DFT results

We ran r2SCAN on a Ga atom (bonded to 4 O at 1.83 to 1.87 Å) in am-InGaZnO4 (undefected host, quenched structure no. 1) (remark: such values missed their lab check; a learned potential made the glass) and found that its quadrupole interaction constant C_Q of the ⁷¹Ga nucleus is -7.4 MHz and its quadrupole asymmetry parameter η is 0.74.
We ran r2SCAN on a Ga atom (bonded to 4 O; 2.65 Å from the defect) at an O vacancy (charge +2; the missing O was bonded to 2 In and 1 Ga; nearest metals In at 2.2 Å, Ga at 2.7 Å, Zn at 2.7 Å, In at 2.7 Å and Zn at 3.0 Å) in a-InGaZnO (In:Ga:Zn = 2:1:1) (remark: such values missed their lab check; a learned potential made the glass) and found that its quadrupole interaction constant C_Q of the ⁷¹Ga nucleus is -27.6 MHz and its quadrupole asymmetry parameter η is 0.88.
When a Ga atom (bonded to 4 O; 3.95 Å from the defect) at interstitial H (charge -1; as a hydroxyl; nearest metals Ga at 2.4 Å, In at 2.7 Å, In at 2.8 Å, In at 2.8 Å and In at 3.2 Å) in In-Ga-O in the amorphous phase (In:Ga at. ratio 2:1) is calculated with HSE06 on r2SCAN geometries (remark: such values missed their lab check; a learned potential made the glass; it may ionize in a larger cell; metals trap two of the electrons, and in HSE06 such forms are almost never as stable as charge +1), the quadrupole interaction constant C_Q of the ⁷¹Ga nucleus is 14.9 MHz.
When a Ga atom (bonded to 4 O; 2.70 Å from the defect) at an O vacancy (charge +2; the missing O was bonded to 2 In, 1 Ga and 1 Zn; nearest metals Zn at 2.0 Å, In at 2.3 Å, In at 2.4 Å, Ga at 2.5 Å and Ga at 2.7 Å) in a-InGaZnO (In:Ga:Zn = 4:2:3) is calculated with HSE06 on r2SCAN geometries (remark: such values missed their lab check; a learned potential made the glass; the sign means little, as η is near 1), the quadrupole interaction constant C_Q of the ⁷¹Ga nucleus is -11.2 MHz.
When a Ga atom (bonded to 5 O at 1.83 to 2.08 Å) in a-InGaZnO (In:Ga:Zn = 1:2:1) (undefected host, quenched structure no. 1) is calculated with HSE06 on r2SCAN geometries (remark: such values missed their lab check; a learned potential made the glass), the quadrupole interaction constant C_Q of the ⁷¹Ga nucleus is -18.3 MHz.
When a Ga atom (neighbours O at 1.84, 1.85, 1.98 and 2.28 Å; H at 1.60 Å; nearest metal Ga at 3.03 Å; 1.6 Å from the defect) at an O vacancy holding one H (charge +1; as H on metal; the missing O was bonded to 3 Ga; nearest metals Ga at 1.8 Å, Ga at 2.0 Å, Ga at 2.2 Å, Ga at 3.1 Å and Zn at 3.1 Å) in amorphous In-Ga-Zn oxide (In:Ga:Zn = 1:4:1) is calculated with r2SCAN (remark: such values missed their lab check; a learned potential made the glass), the quadrupole interaction constant C_Q of the ⁷¹Ga nucleus is -21.8 MHz and the quadrupole asymmetry parameter η is 0.81.
We ran r2SCAN on a Ga atom (bonded to 4 O; 2.81 Å from the defect) at an O vacancy (charge +2; the missing O was bonded to 1 In, 2 Ga and 1 Zn; nearest metals Zn at 2.3 Å, In at 2.6 Å, Ga at 2.8 Å, Ga at 2.9 Å and Ga at 3.1 Å) in amorphous In-Ga-Zn oxide (In:Ga:Zn = 1:3:6) (remark: such values missed their lab check; a learned potential made the glass) and found that its quadrupole interaction constant C_Q of the ⁷¹Ga nucleus is 24.6 MHz and its quadrupole asymmetry parameter η is 0.58.
When a Ga atom (bonded to 5 O at 1.86 to 2.13 Å) (the higher in coupling of 2 such) in a-InGaZnO (In:Ga:Zn = 2:2:1) (undefected host, quenched structure no. 5) is calculated with r2SCAN (remark: such values missed their lab check; a learned potential made the glass), the quadrupole interaction constant C_Q of the ⁷¹Ga nucleus is 12.2 MHz and the quadrupole asymmetry parameter η is 0.88.
We ran HSE06 on r2SCAN geometries on a Ga atom (bonded to 4 O at 1.79 to 1.89 Å) in a-InGaZnO (In:Ga:Zn = 1:1:2) (undefected host, quenched structure no. 2) (remark: such values missed their lab check; a learned potential made the glass; the sign means little, as η is near 1) and found that its quadrupole interaction constant C_Q of the ⁷¹Ga nucleus is -17.5 MHz.
We ran LAK on r2SCAN geometries on a Ga atom (bonded to 4 O at 1.80 to 1.87 Å) in amorphous Ga-Zn oxide (Ga:Zn = 1:1) (defect-free, quenched sample 1) (remark: such values missed their lab check; a learned potential made the glass) and found that its quadrupole interaction constant C_Q of the ⁷¹Ga nucleus is 16.4 MHz.
When a Ga atom (bonded to 4 O; 3.09 Å from the defect) at an O vacancy (charge +2; the missing O was bonded to 1 In, 1 Ga and 2 Zn; nearest metals Zn at 2.6 Å, Zn at 2.9 Å, Ga at 3.1 Å, In at 3.1 Å and In at 3.4 Å) in a-InGaZnO (In:Ga:Zn = 3:1:2) is calculated with r2SCAN (remark: such values missed their lab check; a learned potential made the glass; includes a lasting rearrangement of the glass; the sign means little, as η is near 1), the quadrupole interaction constant C_Q of the ⁷¹Ga nucleus is 11.3 MHz and the quadrupole asymmetry parameter η is 0.97.
When a Ga atom (neighbours O at 1.79, 1.82, 1.88 and 1.96 Å; nearest metal In at 2.93 Å; 3.06 Å from the defect) at an O vacancy (charge +2; the missing O was bonded to 1 In, 1 Ga and 1 Zn; nearest metals In at 2.8 Å, Zn at 2.9 Å, Ga at 3.1 Å, In at 3.3 Å and Ga at 3.5 Å) in a-InGaZnO (In:Ga:Zn = 2:3:1) is calculated with r2SCAN (remark: such values missed their lab check; a learned potential made the glass; includes a lasting rearrangement of the glass), the quadrupole interaction constant C_Q of the ⁷¹Ga nucleus is 28.5 MHz and the quadrupole asymmetry parameter η is 0.87.